Calculated properties

r2SCAN+rVV10 run on monoclinic SrMg6Zn3 in No. 12 finished: bulk modulus = 44 GPa
DFT-r2SCAN run on tetragonal Ti2TaO6 in No. 136 finished: bulk modulus = 231 GPa
r2SCAN+rVV10 run on monoclinic Na2Mo3Te3O16 in No. 5 finished: bulk modulus = 44 GPa
DFT-r2SCAN run on trigonal LiY3Ga2 in No. 164 finished: bulk modulus = 58 GPa
DFT-r2SCAN run on orthorhombic Co(H2PO2)Cl·H2O in No. 61 finished: bulk modulus = 21 GPa
r2SCAN+rVV10 run on monoclinic Rb2WO4 in No. 12 finished: bulk modulus = 30 GPa
DFT-r2SCAN run on Ti2CBi in P63/mmc finished: bulk modulus = 123 GPa
r2SCAN+rVV10 run on NdCo4Sn6 in I-42m finished: bulk modulus = 114 GPa
r2SCAN+rVV10 run on NiAs-type VP in No. 194 finished: bulk modulus = 125 GPa
DFT-r2SCAN run on Sr2Sn3O8 in C2/m finished: bulk modulus = 114 GPa
r2SCAN+rVV10 run on hexagonal KCaPt6B2 in No. 191 finished: bulk modulus = 175 GPa
DFT-r2SCAN run on orthorhombic LaNi3B in No. 74 finished: bulk modulus = 127 GPa
DFT-r2SCAN run on cubic Mg2Si finished: bulk modulus = 58 GPa; vs observed: bulk modulus = 55 GPa
DFT-r2SCAN run on hexagonal Sc2SnN in No. 194 finished: bulk modulus = 117 GPa
DFT-r2SCAN run on CaZn3O4 in Pm-3m finished: bulk modulus = 164 GPa
DFT-r2SCAN run on FeCo5 in Cmmm finished: bulk modulus = 204 GPa
DFT-r2SCAN run on triclinic LiSrAl3N4 in No. 2 finished: bulk modulus = 139 GPa
r2SCAN+rVV10 run on tetragonal CuHg2InSe4 in No. 121 finished: bulk modulus = 58 GPa
DFT-r2SCAN run on SnC6P2H18Cl4 in P21/c finished: bulk modulus = 6 GPa
DFT-r2SCAN run on cubic Ho2MgTe4 in No. 227 finished: bulk modulus = 44 GPa
DFT-r2SCAN run on tetragonal MnPd7P2 in No. 139 finished: bulk modulus = 167 GPa
r2SCAN+rVV10 run on orthorhombic Mg3WN4 in No. 31 finished: bulk modulus = 132 GPa
r2SCAN+rVV10 run on tetragonal Y2Hf2O5Se2 in No. 139 finished: bulk modulus = 129 GPa
DFT-r2SCAN run on Nb3ZnN in Cmcm finished: bulk modulus = 213 GPa
r2SCAN+rVV10 run on orthorhombic Y2Se in No. 63 finished: bulk modulus = 63 GPa
DFT-r2SCAN run on Zr15VSi16 in Cm finished: bulk modulus = 144 GPa
r2SCAN+rVV10 run on monoclinic Cs2TaNiS4 in No. 15 finished: bulk modulus = 22 GPa
DFT-r2SCAN run on Ta4MoSb4 in I4/m finished: bulk modulus = 94 GPa
DFT-r2SCAN run on cubic Al32PN31 in No. 215 finished: bulk modulus = 203 GPa
r2SCAN+rVV10 run on orthorhombic Li3Mg in No. 25 finished: bulk modulus = 19 GPa
DFT-r2SCAN run on orthorhombic NbReSi in No. 46 finished: bulk modulus = 259 GPa
DFT-r2SCAN run on trigonal Fe4AlGe in No. 156, ISPIN = 1 finished: bulk modulus = 240 GPa